Calculated properties

[DFT-r2SCAN] WP2 in #36, W 4f core level, reference: tungsten, in space group 229: binding energy from the Fermi level = 31.40 eV, binding energy shift = 0.00 eV, initial state part of the shift = 0.03 eV, screening part of the shift = -0.03 eV
[DFT-r2SCAN] C54 TiGe2, Ti 2p core level, reference: titanium, in space group 194: binding energy from the Fermi level = 453.84 eV, binding energy shift = 0.04 eV, initial state part of the shift = 0.00 eV, screening part of the shift = 0.04 eV